Computed values

Hf₃Zr₂Se₁₀, neutral Se vacancy (V_Se) (site 3 of 5) in a sheet, cell size N_atoms = 30 | MS1 (remark: doubtful: the moment doesn't fit the electron count, so bands are partly filled on this k-mesh) | net spin moment of the cell: 0.671 μB | largest spin moment on one atom: 0.085 μB